Calculated properties

niobium (#229), H substituting for Nb in an off-center position | RPBE + defect scattering theory | dρ_0/dc (c → 0): 4.91 μΩ cm per at.%